{"compound": "BaAsH", "space_group": "R3m", "method": "PBEsol", "electron band mass [mₑ]": 0.39}
{"compound": "ordered ZnS0.25Se0.5Te0.25", "space_group": "P3m1, no. 156", "method": "mBJ", "electron band mass [mₑ]": 0.22}
{"compound": "PbMgS2", "space_group": "P63mc, no. 186", "method": "r2SCAN+rVV10", "electron band mass [mₑ]": 0.43}
{"compound": "NaRbTeBr4Cl2", "space_group": "C2, no. 5", "method": "HLE16", "remark": "doubtful", "electron band mass [mₑ]": 3.63}
{"compound": "AlRhI6", "space_group": "C2, no. 5", "method": "rVV10", "electron band mass [mₑ]": 0.86}
{"compound": "ordered K0.25Rb0.75BrF", "space_group": "Amm2, no. 38", "method": "LDA", "electron band mass [mₑ]": 0.94}
{"compound": "CsKPbF6", "space_group": "P312", "method": "PBEsol", "electron band mass [mₑ]": 1.34}
{"compound": "Zn2AlBiO6", "space_group": "R3", "method": "r2SCAN+D4", "electron band mass [mₑ]": 0.25}
{"compound": "KAsS2", "space_group": "P-3m1, no. 164", "method": "HSE06", "electron band mass [mₑ]": 0.22}
{"compound": "SrBe2As2", "space_group": "I4/mmm", "method": "r²SCAN", "electron band mass [mₑ]": 0.53}
{"compound": "RbCsSeF6", "space_group": "P3m1, no. 156", "method": "PBEsol", "remark": "doubtful", "electron band mass [mₑ]": 1.73}
{"compound": "CrAlSe3", "space_group": "Cmc21", "method": "r²SCAN", "electron band mass [mₑ]": 0.78}
{"compound": "ordered PbS0.125Se0.375Te0.5", "space_group": "R-3m, no. 166", "method": "HSE06", "electron band mass [mₑ]": 0.15}
{"compound": "HfRb2F4Cl2", "space_group": "C2/m, no. 12", "method": "PBEsol", "remark": "doubtful: two programs disagree under PBEsol", "electron band mass [mₑ]": 3.01}
{"compound": "Zn3Pb2S2Se3", "space_group": "R3m, no. 160", "method": "r²SCAN", "electron band mass [mₑ]": 0.67}
{"compound": "ordered Mg0.25Cd0.5Zn0.25Se", "space_group": "R3m, no. 160", "method": "r²SCAN", "electron band mass [mₑ]": 0.13}